{"formula": "rhombohedral Al₆Pt₂W₃Nb", "sg": "R3m, No. 160", "xc": "vdW-DF3-opt2", "ΔH_f [eV atom⁻¹]": -0.39}
{"formula": "monoclinic Ta₂CSeS", "sg": "P2/m, No. 10", "xc": "HSE06+D3(BJ)", "ΔH_f [eV atom⁻¹]": -1.05}
{"formula": "Ni2BiSbO8", "sg": "Imm2", "xc": "rMS-RPBEl", "remark": "doubtful: it includes the strain energy of another functional's geometry", "ΔH_f [eV atom⁻¹]": -0.78}
{"formula": "Ge4SeTe3", "sg": "P2/c", "xc": "PBEsol", "ΔH_f [eV atom⁻¹]": -0.13}